Formula & Space group & Method & Remark & Result \\
\hline
RbP$_{5}$ & Pmc2$_{1}$ & r2SCAN+rVV10 & - & elastic constant (C44) 13.8 GPa; elastic constant (C55) 14.5 GPa; elastic constant (C66) 8.5 GPa \\
K3Mo2Br9 & P63/m & r2SCAN+U+rVV10 & elastically unstable & elastic constant (C11) 26.6 GPa; elastic constant (C12) 14.9 GPa; elastic constant (C13) 7.4 GPa; elastic constant (C33) 24.1 GPa; elastic constant (C44) -2.1 GPa \\
YAs$_{3}$O$_{9}$ & Cc & r2SCAN & - & elastic constant (C46) 2.7 GPa \\
Sr$_{2}$Rh$_{4}$InGe$_{3}$ & P$\bar{4}$m2 & r2SCAN & - & elastic constant (C11) 156 GPa; elastic constant (C12) 84.5 GPa; elastic constant (C13) 96.6 GPa; elastic constant (C33) 152 GPa; elastic constant (C44) 43.5 GPa; elastic constant (C66) 50.0 GPa \\